First-principles data

compound & case & method & remark & Bader charge of Ti (ground state) [e] & Bader charge of Ti (with the core hole, counting its charge) [e] \\
\hline
hydroxylated anatase TiO2(001), with 4.7 terminal OH per nm² & surface Ti atom (bonded to 5 O, and to F of the adsorbate; 1.6 Å below the adsorbate-free surface's top heavy atom) beside intact adsorbed XeF2, coverage 0.78 per nm² & r2SCAN on r2SCAN+rVV10 geometries & the real surface's full reconstruction is left out; at best metastable, as a reacted form is lower & 2.32 & 2.12 \\